reaction Ru(dmbd)(CO)3* → Ru(CH3C(CH2)C(CH2)CH2)(CO)3* + H* on Ru(10-15), dmbd: 2,3-dimethylbutadiene
functional: optB88-vdW//rev-vdW-DF2
remark: this method puts whole depositions too far uphill
reaction energy (each species adsorbed separately): -0.88 eV

bare W(110), C atom (in C8H23N4Zr; bonded to H and N, and to 3 W of the surface) of reacted Zr(NMe2)4 (split into C8H23N4Zr (on W) and H (on W)), coverage 0.88 per nm²
functional: r2SCAN+rVV10
remark: other products may be lower
bond length C-H: 1.10 Å
bond length C-N: 1.47 Å
shortest bond length C-W (to the surface): 2.16 Å
longest bond length C-W (to the surface): 2.46 Å
height above the adsorbate-free surface's top heavy atom: 1.6 Å

InGaZnO4 quenched into the amorphous state at 270 K ps⁻¹, O atom (of a hydroxyl; neighbours Ga at 2.00 Å (which has 4 O), Zn at 2.04 Å (4 O), Zn at 2.10 Å (4 O); H at 0.983 Å; 0.98 Å from the defect) at interstitial H (charge +1; as a hydroxyl; nearest metals Ga at 2.4 Å, Zn at 2.4 Å, Zn at 2.6 Å, Zn at 2.9 Å and Zn at 3.2 Å)
functional: HSE06 on r2SCAN geometries
remark: such values missed their lab check; a learned potential made the glass; the sign means little, as η is near 1
quadrupole coupling C_Q of ¹⁷O: -5.48 MHz
field-gradient asymmetry η: 0.91

a-In–Ga–Zn–O with cation ratio In:Ga:Zn = 1:3:6, O atom (bonded to 2 In and 1 Zn at 1.96 to 2.24 Å), melt-quench model no. 1, without defects
functional: HSE06 on r2SCAN geometries
remark: such values missed their lab check; a learned potential made the glass
quadrupole coupling C_Q of ¹⁷O: -4.84 MHz

bare 4H-SiC(11-20) with adsorbed SiCl4, molecular adsorbate, areal density 0.93 nm⁻²
functional: ωB97M-V//r2SCAN+rVV10
remark: the same calculation in r2SCAN+rVV10 missed its lab check; at best metastable, as a reacted form is lower in r2SCAN+rVV10
adsorption energy (negative if bound): -0.79 eV

amorphous In-Ga-Zn oxide (In:Ga:Zn = 5:1:3), Zn atom (bonded to 5 O at 1.98 to 2.35 Å), defect-free, quenched sample 1
functional: r2SCAN with semicore states
remark: such values missed their lab check; a learned potential made the glass; the sign means little, as η is near 1
quadrupole coupling C_Q of ⁶⁷Zn: 18.8 MHz

Nb (space group Im-3m), jump of one solute Mo atom into a neighboring Nb vacancy, 2.86 Å jump with fractional vector 0.5, 0.5, 0.5
functional: DFT (PBEsol)
remark: not checked against measurements
energy barrier: 0.95 eV

the reaction Ta((CH3)3CN)(N(CH3)2)* → Ta((CH3)3CN)* + N(CH3)2* on Si-terminated TaSi2(10-12)
functional: optB88-vdW//rev-vdW-DF2
remark: this method puts whole depositions too far uphill
reaction energy (each species adsorbed separately): 0.47 eV

GaN (space group P63mc) doped with 2.7×10²¹ cm⁻³ Si (6.25% of the Ga sublattice), without spin-orbit coupling, periodic arrangement of neutral dopant atoms, undoped bulk r2SCAN cell dimensions
functional: r2SCAN meta-GGA
remark: the same calculation in HSE06 missed its lab check; the Fermi level is uncertain
Fermi level above the valence band edge: 4.071 eV
rise of the absorption edge: 2.069 eV

β-Si3N4(0001) with 6.0 NH2/nm² and 6.0 NH/nm², band of the N-H stretch of hydrogen-bonded NH bonded to two Si (one mode per cell) at the reacting site after the step N-H* + SiMe3(NMe2) → N-SiMe2(NMe2)* + CH4, simulation cell of 1.5 nm²
functional: rev-vdW-DF2
remark: such values missed their lab check in r2SCAN+rVV10; the product may have lower forms
harmonic wavenumber: 3203 cm-1

HZO (space group P-1, No. 2), C-on-Zr substitution (CZr), alloy with an ordered atomic arrangement
functional: HSE06 hybrid DFT
remark: this charge state isn't settled
distance from the C atom to its nearest neighbour, O (charge +4): 1.26 Å
displacement of the C atom from the lattice site (charge +4): 1.45 Å
distance from the C atom to its nearest neighbour, O (charge +3): 1.26 Å
displacement of the C atom from the lattice site (charge +3): 1.38 Å
distance from the C atom to its nearest neighbour, O (charge 0): 1.27 Å
displacement of the C atom from the lattice site (charge 0): 1.30 Å

*BH2Cl → *BH2 + *Cl over Rh(111)
functional: rev-vdW-DF2
remark: not checked against measurements
reaction energy (each species adsorbed separately): -0.38 eV

gas-phase dissociative electron attachment e⁻ + BH2Me → BHMe + H⁻
functional: r2SCAN-D4//ωB97X-D3(BJ)
remark: not checked against measurements
thermochemical threshold energy at 0 K: 3.54 eV

gaseous MnI(CO)5, name: pentacarbonyliodomanganese
functional: ωB97M-V//ωB97X-D3(BJ)
I 5p share of the orbital emptied by vertical ionization: 76 %
Mn 3d share of the orbital emptied by vertical ionization: 20 %
root-mean-square radius of the orbital emptied by vertical ionization: 1.9 Å

amorphous In-Ga-O with In:Ga = 1:5, Ga atom (neighbours O at 1.83, 1.88, 1.97, 2.01 and 2.04 Å; H at 2.05 Å; nearest metal Ga at 2.98 Å; 2.03 Å from the defect) at an O vacancy holding one H (charge 0; as H on metal; the missing O was bonded to 3 Ga; nearest metals Ga at 1.8 Å, Ga at 2.0 Å, Ga at 2.7 Å, Ga at 3.1 Å and Ga at 3.4 Å)
functional: LAK on r2SCAN geometries
remark: a learned potential made the glass; this form is never the stable one in HSE06
net s spin on the atom (in its PAW sphere): 0.005 electrons
net p spin on the atom (in its PAW sphere): 0.005 electrons
net d spin on the atom (in its PAW sphere): 0.002 electrons

cluster of 5 In atoms on Al(111), best structure from the search, no reaction with the substrate
functional: r2SCAN+rVV10
remark: this method missed its lab check; a larger cell may hold a lower, longer shape
energy to detach one atom as an isolated adatom: 0.28 eV

Mg–Pb pair (neutral atoms, isolated), lowest electronic state found, classical scattering, repulsive part of the potential, vs. center-of-mass energy
functional: scalar-relativistic Hartree-Fock
remark: not checked against measurements
momentum-transfer cross section (at 100 eV): 4.17 Å²
momentum-transfer cross section (at 300 eV): 2.53 Å²
momentum-transfer cross section (at 1000 eV): 1.28 Å²
momentum-transfer cross section (at 3000 eV): 0.638 Å²

SiHCH2CHCH2* → SiCH2CHCH2* + H* step on the Si-terminated IrSi(011) slab (axes b < a < c)
functional: harmonic transition-state theory on optB88-vdW//rev-vdW-DF2
remark: the same calculation in rev-vdW-DF2 missed its lab check on barriers
log10 of the forward rate constant in s⁻¹ (200 °C): 9.2
log10 of the forward rate constant in s⁻¹ (300 °C): 9.9
log10 of the forward rate constant in s⁻¹ (400 °C): 10.4
log10 of the backward rate constant in s⁻¹ (300 °C, per site at unit coverages): 8.8

α-cristobalite SiO2(101) surface with 4.9 single silanol groups per nm², band of the Si-O stretch of OH bonded to Si (mixed with the motion of the slab's own bonds; one mode per cell) at the reacting site after the step O-Hf(C5H5)(NMe2)2* → O-HfH(C5H5)(NMe2)* + MeN=CH2 (earlier: HfCp(NMe2)3 binds at O-H and loses NMe2 as HNMe2), simulation cell of 1.6 nm²
functional: DFT (PBEsol)
remark: not checked against measurements; the product may have lower forms; rough, from few k-points
infrared intensity (per cell, summed over both in-plane directions): 32 km/mol

bare Mo(110), reaction TiCl2* → TiCl* + Cl* (further dissociation; following TiCl4 → TiCl3* + Cl* and then TiCl3* → TiCl2* + Cl*; the grafted Ti is bonded to four Mo of the surface), 1.12 nm² cell
functional: r2SCAN+rVV10
Bader charge of the reacting Ti atom at the transition state: 1.09 e
Bader charge of the reacting Cl atom at the transition state: -0.70 e

amorphous MoO3 with 4.1 OH per nm² (a model of molybdenum's native oxide), reaction MoCl5 → MoCl4* + Cl* at a full inhibitor layer of butanethiol (bound by BuSH + OH* → C4H9S* + H2O; 4.1 per nm²), less one molecule per cell,, 1.46 nm² cell, gas at 10 Pa
functional: transition-state theory on HSE06-D3(BJ)//r2SCAN+rVV10
remark: not checked against measurements; a structure isn't fully relaxed; from a constrained structure, not a true saddle; its electronic state is in doubt; may be too low, as electrons probably enter the slab's coarsely sampled conduction band; one patch of a glass that a learned potential made; with estimated vibrations
log10 of the rate constant of the reaction from the adsorbed state in s⁻¹ (400 °C): 5.6

reaction Al(CF3)Cl2(g) + e⁻ → Al(CF3)Cl(g) + Cl⁻(g)
functional: PBE0-D3(BJ)//ωB97X-D3(BJ)
remark: not checked against measurements
thermochemical threshold energy at 0 K: 1.33 eV

C14 Be2W, r²SCAN geometry
functional: LAK + Boltzmann transport with a constant mean free path
remark: the same calculation in r2SCAN missed its lab check; the mean Hall coefficient's sign depends on the scattering that is assumed
ordinary weak-field Hall coefficient at 295 K (negative if electron-like) (field along a): 5.59 ×10⁻¹⁰ m³/C
ordinary weak-field Hall coefficient at 295 K (negative if electron-like) (field along c): 6.18 ×10⁻¹⁰ m³/C
ordinary weak-field Hall coefficient at 295 K (negative if electron-like) (averaged over directions): 5.79 ×10⁻¹⁰ m³/C

gaseous GeH2(OMe2), name: (dimethyl ether)dihydridogermanium
functional: r2SCAN-D4//ωB97X-D3(BJ)
remark: not checked against measurements
vertical ionization energy: 7.98 eV
adiabatic ionization energy: 7.25 eV
adiabatic electron affinity (the anion is in loosely held pieces): 0.75 eV
anion vertical detachment energy (the anion is in loosely held pieces): 1.50 eV